Calculated properties

Task: estimate the DFT (r2SCAN) result for ordered Cs1.5Rb0.5NaAs (P3m1) (on the lattice of Cs3RbNa2P2).
Answer: lowest optical-branch frequency at the BZ center (negative for an imaginary mode) 36.33 cm-1

Task: estimate the HSEsol+SOC result for La2Pd2GeAs (P-6m2) (at 4 GPa).
Answer: cell volume per atom 21 Å^3/atom

Task: estimate the PBEsol+DMFT result for PbSc2RuO6 (R3) (+2% biaxial strain in the (0001) plane, other dimensions held).
Answer: largest long-lived d-shell local moment in the paramagnetic state 1.742 Bohr magnetons and largest instantaneous d-shell magnetic moment 2.086 Bohr magnetons

Task: estimate the HSE12s result for AgCoP (F-43m) (on the lattice of RhCoP).
Answer: computed bandgap energy 0.0 eV

Q: What does DFT (r2SCAN) give for CaCdAsH (P63mc)?
A: The mass per unit volume is 4.687 g/cm³, the ⟨dNN⟩ is 2.229 Å, the length of lattice vector a is 4.349 Å, the lattice parameter c is 9.881 Å and the average distance from the As site to its 3 nearest neighbors is 2.653 Å.

Task: estimate the DFT-PBEsol result for ordered Mg1.5Hg0.5PbS3 (P3m1).
Answer: cell volume per atom 27 Å^3/atom

Q: What does DFT-PBEsol give for ordered K1.5Na0.5Te (P-4m2) (remark: without LO-TO splitting)?
A: The highest phonon wavenumber at q = 0 (without LO–TO splitting) is 153 cm-1.

Task: estimate the DFT (r2SCAN) result for WInO4 (P21/c) (remark: without LO-TO splitting).
Answer: highest phonon wavenumber at q = 0 (without LO–TO splitting) 747 cm-1